compound, system, functional, remark, coating-induced vacuum level shift without band bending [eV]
clean MgO(100) surface, "ordered monolayer of the amine C4H11N (R-NH2 → RNH2*, R = butyl), 4.55 molecules per nm², 2 per cell", BEEF-vdW on rev-vdW-DF2 geometries, this kind of calculation missed its lab check; such changes were mostly too negative, -1.52
bare (1̄11) surface of the monoclinic polymorph of HfO₂, "ordered monolayer of the carboxylic acid C7H5F9O2 (R-COOH → RCOO* + H*, R = 1H,1H,2H,2H-perfluorohexyl, H* on a surface anion), 2.29 molecules per nm², 1 per cell", BEEF-vdW on rev-vdW-DF2 geometries, this kind of calculation missed its lab check; such changes were mostly too negative, -0.30